Compound, Space group, Case, Functional, Remark, ⁹¹Zr anisotropic hyperfine coupling constant b (A∥ = a + 2b) [MHz]
monoclinic zirconium dioxide, -, "native zirconium interstitial, charge +3, spin 1/2, about C1 symmetry, nucleus: Zr with 7 O at 2.01 to 2.26 Å, 2.96 Å from the atom with the most spin", PBEsol on HSE06 geometries, "hardly checked against measurements for such a metal; the orbital term is left out, and may be large; the isotropic part lacks core polarization", -1.59
monoclinic HZO (HfZrO4), "Pc, #7", "fluorine–hydrogen complex (F_O–H_i), polar orthorhombic phase, Hf and Zr in alternate (001) planes, charge -1, spin 1/2, on the O site with 1 Hf and 2 Zr at a mean 2.11 Å, about C1 symmetry, nucleus: Zr with 6 O at 2.12 to 2.48 Å, 1 F at 2.15 Å and 1 H at 2.16 Å, with the most spin", PBEsol on HSE06 geometries, "hardly checked against measurements for such a metal; this charge is never the stable one; the orbital term is left out, and may be large; the isotropic part lacks core polarization", -11.5